First-principles data

Q: What does HSE06 ΔSCF on r²SCAN+rVV10 geometries give for a Ga atom (in C2H6Ga; bonded to 2 C, and to 2 N of the surface) of the adsorbed product of the step N-H* + GaMe3 → N-GaMe2* + CH4 on GaN(10-10) fully covered with Ga-NH2 and N-H groups (one NH2 per top Ga, one H per top N) (coverage = 1.01/nm2) (remark: its lab check passed, but had no case like this; its calibration, in a metal, may not carry over; the product may have lower forms)?
A: The Ga 2p3/2 binding energy (referenced to the vacuum level of the adsorbate-free surface, calibrated to one measured line) is 1121.02 eV.